DFT results

C$_{32}$H$_{24}$N$_6$O$_2$ in P$\bar{1}$; r2SCAN+rVV10; distance to the convex hull 227 meV atom⁻¹; E$_{coh}$ per atom 5.29 eV atom⁻¹; density 1.47 g/cm^3
BaPd$_3$Zn$_9$ in C2/m; DFT-r2SCAN; free-carrier plasma energy without interband screening 4.44 eV; lowest of the three principal unscreened plasma energies 4.24 eV; lowest volume plasmon energy E$_p$ 10.88 eV; quasi-static Q$_{LSPR}$ (−ε$_1$/ε$_2$) at 633 nm 0.79; opaque-surface solar absorptance α$_{sol}$ 29 %; visible light transmittance of a 10 nm film 30 %